Simulation summary

We ran HSE03 on neutral Ti_W in Hf2WTiC4 (R3m, no. 160) (32-atom cell) and found that its density of states within about 0.4 eV of the Fermi level is 0.184 states/eV per atom.
When W2B (I4/mcm, no. 140) is calculated with BEEF-vdW, the density of states within about 0.4 eV of the Fermi level is 0.541 states/eV per atom.
When Co6PtNi2Al3 (P-1, no. 2) is calculated with HSE06, the density of states within about 0.4 eV of the Fermi level is 0.287 states/eV per atom, the spin polarisation near the Fermi level is -14.87 % and the largest spin moment on one atom is 1.991 μB.
When Ni4ZnO8 (R-3m, no. 166) is calculated with r2SCAN-L (remark: not the ground state), the density of states within about 0.4 eV of the Fermi level is 0.402 states/eV per atom, the spin polarisation near the Fermi level is 18.74 % and the largest spin moment on one atom is 1.506 μB.
We ran PBEsol on IrInO4 (P2_1/c, no. 14) and found that its density of states within about 0.4 eV of the Fermi level is 0.529 states/eV per atom.
We ran LDA on neutral Au_Mg in BaMgAu (P-6m2, no. 187) (24-atom cell) and found that its density of states within about 0.4 eV of the Fermi level is 0.662 states/eV per atom.
We ran r2SCAN+SOC on neutral V_Y in Y2TaNbSi2 (P-4m2, no. 115) (24-atom cell) and found that its density of states within about 0.4 eV of the Fermi level is 0.593 states/eV per atom.
We ran PBEsol on Ga_Co (site 2 of 3) in Co5Ni6Cu (Cmmm, no. 65) (1 in 15) and found that its density of states within about 0.4 eV of the Fermi level is 1.099 states/eV per atom, its spin polarisation near the Fermi level is -66.26 %, its net spin moment of the cell is 34 μB and its largest spin moment on one atom is 1.749 μB.
When Co_Cr in Cr2GaC MAX phase (1 in 16) is calculated with PBEsol, the density of states within about 0.4 eV of the Fermi level is 0.878 states/eV per atom, the spin polarisation near the Fermi level is 2.31 %, the net spin moment of the cell is 2.765 μB and the largest spin moment on one atom is 0.693 μB.
When Au6Cu3Ga2 (P-1) is calculated with MS-B86bl, the density of states within about 0.4 eV of the Fermi level is 0.291 states/eV per atom.
We ran PBEsol on Ag_Pd (4-fold site) in Ba2YPd3Sb4 (C222, no. 21) (1 in 9) and found that its density of states within about 0.4 eV of the Fermi level is 0.325 states/eV per atom.
When neutral V_Ni in Co5NiCu2 (Pmm2, no. 25) (32-atom cell) is calculated with r2SCAN, the density of states within about 0.4 eV of the Fermi level is 0.851 states/eV per atom, the spin polarisation near the Fermi level is -67.55 %, the net spin moment of the cell is 38.92 μB and the largest spin moment on one atom is 1.970 μB.